Simulation summary

## zinc-blende gallium monoarsenide in F-43m, defect pair of H at an interstitial site and Cu on the Ga site
HSE06 results
remark: shallow levels aren't counted
most positive stable net charge: 0 e
lower limit of the stable charge-state range: -1 e

## rutile tin(IV) oxide, defect pair of Zn on the Sn site and Ta on the Sn site
HSE06 results
remark: shallow levels aren't counted
most positive stable net charge: 1 e
lower limit of the stable charge-state range: -1 e